First-principles data

Formula  Case  Functional  Remark  Average barium Born charge along a [e]  Average Ba Born charge Z* parallel to b [e]  Average Born effective charge of Ba along the c axis [e]  Average lithium Born charge along a [e]  Average Li Born charge Z* parallel to b [e]  Average Born effective charge of Li along the c axis [e]
(Bi, Li) co-doped BaTiO$_3$ perovskite (1 Bi and 1 Li on Ba sites per 8 f.u.)  zero-stress geometry in P4mm, lowest-energy atomic arrangement found, axes chosen so that a$_{pc}$ ≤ b$_{pc}$ ≤ c$_{pc}$  PBEsol on r2SCAN+rVV10 geometries  not checked against measurements  2.77  2.77  2.84  1.07  1.07  1.10